Calculations on intermetallic ZrPtGa [P-62c] (cell and coordinates from the r²SCAN meta-GGA) with LAK yield a product ρλ of resistivity and mean free path (constant mean free path, along a) of 87.1 ×10⁻¹⁶ Ω m², a product ρλ of resistivity and mean free path (constant mean free path, along c) of 18.8 ×10⁻¹⁶ Ω m² and a product ρλ of resistivity and mean free path (constant mean free path, from the conductivity's mean over directions) of 39.4 ×10⁻¹⁶ Ω m².
Calculations on In at the Σ5 (210)[001] symmetric tilt grain boundary in bcc Mo (substituting for Mo on the boundary plane, one solute atom per 0.89 nm²) with r2SCAN (remark: this method missed its lab check) yield a segregation energy from a substitutional site in bulk Mo (negative if bound) of -0.26 eV.
Calculations on interstitial H near the interface of pseudomorphic Al0.25Ga0.75N on GaN(0001) (5.2 Å into the Al0.25Ga0.75N from interface 2, the N face, (000-1), of GaN against Al0.25Ga0.75N, bonded to 1 Ga + 1 N at charge +1, bonded to 3 Ga at charge -1) with HSE06 (remark: one site in one model; one charge is only metastable; this method missed its lab check; includes rebonding) yield a vertical level above valence band of GaN (charge 0 to +1) of -0.01 eV, a relaxation energy after the vertical transition (charge 0 to +1) of 3.62 eV and a mass-weighted displacement ΔQ between the charge states (+1/0) of 7.0 amu^½ Å.
With r2SCAN+rVV10, we obtain for o-ZrO2 (Pca21) with 6.25 cation % La filled layer by layer into adjacent cation planes stacked along [001] and compensating vacancies at 1.56% of the O positions (σ = 0, Zr30La2O63 simulation cell, monodomain, direction 1 = longest axis, direction 3 = +P defined from the fluorite structure) (remark: not checked against measurements) a piezoelectric constant e33 of -1.80 C/m², a piezoelectric constant e31 of -1.54 C/m², a piezoelectric constant e32 of -2.28 C/m², a piezoelectric constant e15 of -0.26 C/m² and a piezoelectric constant e24 of 0.68 C/m².
With ωB97X-D3(BJ), we obtain for the gas-phase oxidative addition IrH(CO)3 + NH3 → IrH2(NH2)(CO)3 a reaction entropy at 298 K and 1 bar of -142.8 J/(mol K) and a zero-point contribution to the reaction enthalpy of 5.6 kJ/mol.
With ωB97M-V/SMD//B3LYP-D4, we obtain for the third transition state in the aqueous cleavage of the Al-O bond of [Al(OH)3-OSi(OH)3]⁻ (a cluster model of a silicate of Al) by H2O2 (keeping its O-O bond) (3 further explicit waters, etchant at 1 mol/L, a path on which the metal first binds the new group; at this point: Al-O breaks) a Al-O Wiberg bond order (bond to the leaving group) of 0.15, an intrinsic atomic orbital charge on the central Al of 1.47 e and an intrinsic atomic orbital charge on the leaving O of -0.88 e.
Calculations on the gas-phase dissociative electron attachment e⁻ + CrS2 → CrS + S⁻ with ωB97M-V//ωB97X-D3(BJ) (remark: not checked against measurements; unsure, as CCSD(T) disagrees; spin-contaminated) yield a thermochemical threshold energy at 0 K of 0.93 eV.
With rev-vdW-DF2, we obtain for the reaction Al(N(CH3)2)2* + TiCpCl3* → Al(N(CH3)2)2Cl* + TiCpCl2* on Al-terminated γ-TiAl(110) (remark: this method puts whole depositions too far uphill) a reaction energy (each species adsorbed separately) of -1.18 eV.